Simulation summary

## Au2AgSn4 (R-3m)
OFR2 results
near-Fermi-level density of states (DOS, window half-width ≈ 0.2 eV): 0.397 states/eV per atom

## orthorhombic PbClI (Pnma)
r2SCAN+rVV10 results
remark: doubtful
CBM effective mass: 0.40 mₑ

## tetragonal La4Sn2O (I4/mmm)
DFT-PBEsol results
remark: doubtful: the average over energy may be far from the value at the Fermi level itself, and can even change the other way
near-Fermi-level density of states (DOS, window half-width ≈ 0.2 eV): 1.138 states/eV per atom

## In2PAs (P-3m1), P-3m1 order with 25% unlike pairs
DFT (LDA) results
near-Fermi-level density of states (DOS, window half-width ≈ 0.4 eV): 0.415 states/eV per atom

## orthorhombic Mg3STe2 (Imm2)
DFT (LDA) results
computed band gap: 1.81 eV

## orthorhombic cesium lead bromide (Cmcm), +2% uniaxial strain along [100]
N12 results
energy difference ΔE with respect to the unstrained lattice: 0.902 meV atom⁻¹
uniaxial tensile stress (negative in compression): 0.430 GPa

## rhombohedral CsICl6 (R-3)
DFT-PBEsol results
onset of the high-absorption region (α ≥ 10/μm): 2.432 eV
reflectivity at 589 nm: 24.57 %
refractive index at 589 nm: 2.966
Im(ñ) at 589 nm: 0.001
refractive index at 193 nm: 1.401
Im(ñ) at 193 nm: 0.000

## Nb2Mo5 (I4/mmm), -1.6% uniaxial strain along [110]
SG4 results
computed band gap: 0.00 eV